| formula | space group | system | method | electron affinity [eV] | experimental value |
|---|---|---|---|---|---|
| double perovskite La2NiPtO6 | - | (010)-oriented surface, 11.3 Å film | PBEsol | 4.9 | - |
| InSnTe | R-3m, #166 | isolated sheet, 1 layer | rev-vdW-DF2 | 4.8 | - |
| Ga5PAs2Sb2 | Cm | (010) surface, 8.2 Å film | BEEF-vdW | 4.1 | - |
| SrCaHgP2 | Cmc21 | (010) surface, 8.3 Å film | vdW-DF3-opt1 | 2.4 | - |
| ordered Cd0.4Hg0.4Zn0.2S | I-4m2, #119 | (100)-oriented surface, 4.0 Å film | r²SCAN | 3.9 | - |
| Pb2SnSeTe2 | P3m1 | (11-20) surface, 8.9 Å film | r²SCAN | 3.7 | - |
| B3 AlAs | - | (110)-oriented surface, 10.0 Å film | PBEsol | 4.7 | AlAs (F-43m): electron affinity 3.5 eV (300 K) |
| Al2CO | I-42d, #122 | (110)-oriented surface, 6.2 Å film | LDA | 4.2 | - |
| RbGaP | C2/m, #12 | (010)-oriented surface, 4.0 Å film | N12-SX | 1.1 | - |
| Ba2Cu2O3 | C2/m, #12 | (100)-oriented surface, 6.5 Å film | HSE06 | 1.3 | - |
| Ga5PAs4 | I-4m2 | (100) surface, 7.9 Å film | HSE06 | 3.8 | - |
| In2BP3 | I-4m2, #119 | (100)-oriented surface, 3.7 Å film | r²SCAN | 4.0 | - |
| AgGaOS | P21/c, #14 | (001)-oriented surface, 11.6 Å film | PBEsol | 4.6 | - |
| Fr2Na3I5 | C2/m | (010) surface, 7.4 Å film | HSE03 | 2.0 | - |
| BaMgBiH | P3m1, #156 | (11-20)-oriented surface, 7.2 Å film | r²SCAN | 2.6 | - |
| ZnSeF | C2, #5 | (100)-oriented surface, 13.6 Å film | HSEsol | 4.1 | - |
| Hf3S4Se2 | P31m, #157 | isolated sheet, 2 layers | rVV10 | 5.2 | - |
| Li2PbF6 | P-31m | (11-20) surface, 7.6 Å film | HSE06 | 7.1 | - |
| K2PbSeTe | P21/m | (010) surface, 6.8 Å film | HSE06 | 1.8 | - |
| SrZnO2 | Pna21 | (100) surface, 9.4 Å film | HSE06 | 1.2 | - |
| rutile TiO2 | P42/mnm | (110) surface, 9.8 Å film | SCAN | 6.0 | TiO2 (rutile, P42/mnm): electron affinity 3.9 eV (approximate) |
| monoclinic NaSbS2 | C2/c | (001) surface, 11.3 Å film | LDA | 4.2 | - |
| BaSrCdPBi | Cmc21, #36 | (100)-oriented surface, 4.6 Å film | vdW-DF-cx | 2.4 | - |
| ordered In0.5GaAl0.5O3 | C2/c, #15 | (010)-oriented surface, 9.0 Å film | PBEsol | 5.4 | - |